{"formula": "a-(Al2O3)0.773(GeO2)0.182(La2O3)0.045", "xc": "r2SCAN+U with HSE06's shift", "remark": "a learned potential made the glass", "computed Tauc optical gap [eV]": 5.225, "refractive index at 633 nm": 1.725}
{"formula": "orthorhombic NiMnSc", "sg": "No. 74", "xc": "r2SCAN + SOC", "orbital moment of Mn for a-axis magnetisation [μ_B]": 0.013, "Mn orbital magnetic moment (spin quantization axis along b) [μ_B]": 0.011}
{"formula": "tetragonal tungsten trioxide", "sg": "No. 113", "case": "V_{O} center, site 4e, (x, y, z) = (0.24, 0.74, 0.51), μ limit with the lowest defect E_form", "xc": "r2SCAN with HSE06 band edges", "remark": "further charges may be stable; The perfect crystal gains by a distortion that a defect or a carrier set off in another calculation, so it is probably unstable at 0 K, and these numbers are for the undistorted form", "defect formation enthalpy with the Fermi energy at midgap [eV]": -1.15}
{"formula": "monoclinic ZnCd5O6", "sg": "No. 12", "xc": "DFT (r2SCAN)", "r.m.s. amplitude of vibration of oxygen parallel to the a axis at 298 K [angstrom]": 0.091, "rms displacement of O along the b axis at 298 K [angstrom]": 0.091, "rms displacement of O along c at 298 K [angstrom]": 0.092}
{"formula": "rhombohedral CuBiP2Se6", "sg": "No. 148", "xc": "r2SCAN + SOC", "remark": "The undoped crystal's own electrons and holes change the coefficient by 10 μV/K or more up to 10¹⁸ per cm³ at 900 K, and the second set's often at heavier doping and lower temperature too. Those values hang on the gap, and on giving electrons and holes the same relaxation time. r2SCAN usually makes a gap too narrow", "intrinsic Seebeck coefficient at 600 K [uV/K]": -471}
{"formula": "tetragonal CuIrSr2C", "sg": "No. 123", "case": "Ir-193 Moessbauer spectrometry", "xc": "DFT (r2SCAN)", "quadrupole splitting ΔE_Q of Ir [mm/s]": -14.19, "EFG tensor eigenvalue V_zz for Ir [×10²¹ V/m²]": -92.0, "EFG asymmetry parameter η at the Ir site": 0.00}
{"formula": "F-43m CuI(100) on I-42d ZnSnAs2(100), fit 3", "xc": "r2SCAN+rVV10 with dielectric-dependent hybrid r2SCAN band edges", "remark": "not checked against measurements", "valence-band edge of CuI above that of ZnSnAs2 [eV]": -0.22, "conduction-band edge of CuI above that of ZnSnAs2 [eV]": 2.09}
{"formula": "tetragonal Pt3Rh", "sg": "No. 123", "xc": "r2SCAN + SOC", "local orbital moment on Rh for spin quantisation along the c axis [μ_B]": 0.067, "orbital moment of Rh for a-axis magnetisation [μ_B]": 0.047}
{"formula": "Bi(0001) on ScN(001) (rock salt structure)", "xc": "r2SCAN+rVV10", "interface distance d_int [angstrom]": 3.15}
{"formula": "Pb(111) on ZrN(001) (rock salt structure)", "xc": "r2SCAN+rVV10", "remark": "the work of adhesion missed its lab check", "interface distance d_int [angstrom]": 3.04}
{"formula": "orthorhombic Pb2InPt2RhCe3", "sg": "No. 38", "xc": "DFT (r2SCAN)", "EFG asymmetry parameter η at the Rh site": 0.66, "EFG tensor eigenvalue V_zz for Pt [×10²¹ V/m²]": 42.6, "EFG asymmetry parameter η at the Pt site": 0.29, "EFG tensor eigenvalue V_zz for In [×10²¹ V/m²]": -2.53, "EFG asymmetry parameter η at the In site": 0.59}
{"formula": "monoclinic Cr2FeSe4", "sg": "No. 12", "xc": "hybrid DFT (HSE06)", "computed min. direct gap [eV]": 1.50}
{"formula": "monoclinic cobalt(II) iodate", "sg": "No. 4", "xc": "DFT (r2SCAN)", "r.m.s. amplitude of vibration of oxygen parallel to the a axis at 298 K [angstrom]": 0.110, "rms displacement of O along the b axis at 298 K [angstrom]": 0.130, "rms displacement of O along c at 298 K [angstrom]": 0.113}
{"formula": "rhombohedral Sb2SeS2", "sg": "No. 166", "case": "V_{S} center", "xc": "DD-RSH-CAM", "remark": "further charges may be stable", "(2+/0) thermodynamic transition level above the valence band edge [eV]": 0.72, "(2+/0) thermodynamic transition level below the conduction band edge [eV]": 0.04}
{"formula": "trigonal barium zincate", "sg": "No. 152", "case": "La_{Ba} center, Δμ at the growth limit of lowest defect ΔH_f", "xc": "r2SCAN with HSE06 band edges", "remark": "further charges may be stable", "E_f(q = +1, E_F = E_VBM) [eV]": -2.15, "E_f(q = 0, E_F = E_VBM) [eV]": 1.75, "E_f(q = -1, E_F = E_VBM) [eV]": 5.93}
{"formula": "monoclinic KH2PO3S", "sg": "No. 8", "xc": "DFT (r2SCAN)", "r.m.s. amplitude of vibration of potassium parallel to the a axis at 298 K [angstrom]": 0.165, "rms displacement of K along the b axis at 298 K [angstrom]": 0.153, "rms displacement of K along c at 298 K [angstrom]": 0.165, "r.m.s. amplitude of vibration of hydrogen parallel to the a axis at 298 K [angstrom]": 0.162, "rms displacement of H along the b axis at 298 K [angstrom]": 0.153, "rms displacement of H along c at 298 K [angstrom]": 0.164}
{"formula": "rhombohedral bismuth telluride (0001)/cubic thorium dioxide (111) interface", "xc": "r2SCAN+rVV10 with HSE06 band edges", "valence-band edge of Bi2Te3 above that of ThO2 [eV]": 1.59, "conduction-band edge of Bi2Te3 above that of ThO2 [eV]": -4.35}
{"formula": "cubic GeSe2O6", "sg": "No. 205", "case": "O_{i} center", "xc": "r2SCAN with HSE06 band edges", "(2+/+) thermodynamic transition level above the valence band edge [eV]": 0.61}
{"formula": "Ti3V", "sg": "Fm-3m", "xc": "DFT (r2SCAN)", "Curie temperature (Tc) [K]": 1120, "T_ord (mean field) [K]": 1500, "T_CW [K]": -311, "bandwidth of the spin-wave dispersion [meV]": 317}
{"formula": "SrCdGe", "sg": "Pnma", "case": "holes", "xc": "HSE06 + SOC", "Seebeck coefficient (1e+20 cm⁻³ doping, 300 K) [uV/K]": -2}
{"formula": "monoclinic Sn2HgBr4", "sg": "No. 9", "xc": "r2SCAN+rVV10", "EFG tensor eigenvalue V_zz for Hg [×10²¹ V/m²]": 4.11, "EFG asymmetry parameter η at the Hg site": 0.87, "modulus of the mercury nuclear quadrupole coupling e²Qq/h [MHz]": 38.5, "highest Hg NQR frequency [MHz]": 21.5}
{"formula": "cubic Sn7Ir3", "sg": "No. 229", "xc": "DFT (r2SCAN)", "EFG tensor eigenvalue V_zz for Ir [×10²¹ V/m²]": 0.81, "EFG asymmetry parameter η at the Ir site": 0.00, "modulus of the iridium nuclear quadrupole coupling e²Qq/h [MHz]": 15.9, "highest Ir NQR frequency [MHz]": 7.95}
{"formula": "melt-quenched amorphous Te-As (14 at.% As, balance Te)", "xc": "r2SCAN+rVV10", "density [g/cm^3]": 5.522, "mean bond length [angstrom]": 2.752}
{"formula": "alpha-SnO", "sg": "P4/nmm", "case": "Y on Sn's site next to Y on Sn's site", "xc": "hybrid DFT (HSE06)", "binding energy E_b (positive if bound) for Y_{Sn}^+ + Y_{Sn}^+ + 2 e⁻ ⇌ (Y_{Sn}-Y_{Sn})^0 [eV]": 0.78}